Crystal, Symmetry, System, Theory, Total spin-up minus spin-down population of the La atoms [electrons], Total spin-up minus spin-down population of the N atoms [electrons], Total spin-up minus spin-down population of the O atoms [electrons], Total spin-up minus spin-down population of the Si atoms [electrons]
hexagonal La2O3, P-3m1, "N on O's site next to Si on La's site, charge +3, spin 1/2, on the O site with 4 La at a mean 2.39 Å, about C1 symmetry", PBEsol on HSE06 geometries, 0.02, 0.58, 0.39, 0.01